Calculated properties

The etch step (*O)3GeF + HF(g) → (*O)2GeF2 + *OH (HF breaking the Ge-O back bond; Ge in place of the reacting Si atom) on α-cristobalite SiO2(101) with 4.9 single silanols per nm² (1.63 nm² cell) was studied in r²SCAN+rVV10 (remark: charges from the smooth valence density), where its total Bader charge of the atoms that came from the gas (at the transition state) equals -0.06 e and its total Bader charge of the atoms that came from the gas (with the products adsorbed) equals -0.02 e.

Within r²SCAN+rVV10, the etch step HCl(g) → Cl (on 1 Al) + H (on 1 N) (HCl splitting its H-Cl bond, starting over Al and N) on uncovered AlN (10-10) crystal face (simulation cell of 0.93 nm²) (remark: charges from the smooth valence density) is found to have a total Bader charge of the atoms that came from the gas (with the products adsorbed) of -0.37 e.

The reaction SiH2Cl2 → SiH2Cl* + Cl* (dissociative adsorption) on unfunctionalized a-InGaZnO4 (in-plane supercell area of 1.16 nm²) was studied in r²SCAN+rVV10 (remark: one patch of a glass that a learned potential made; charges from the smooth valence density), where its total Bader charge of the atoms that came from the gas (with the products adsorbed) equals 0.24 e.

Within r²SCAN+rVV10, the etch step CH3F(g) → CH3 (on 1 N) + F (on 1 Si) (CH3F breaking its C-F bond) on bare β-Si3N4(0001) slab (simulation cell of 1.50 nm²) (remark: the surface is metastable, as it has a lower form; charges from the smooth valence density) is found to have a total Bader charge of the atoms that came from the gas (at the transition state) of -0.25 e and a total Bader charge of the atoms that came from the gas (with the products adsorbed) of -0.42 e.